Calculated properties

zircon (ZrSiO$_{4}$) by r2SCAN0 -> calculated least direct gap 8.02 eV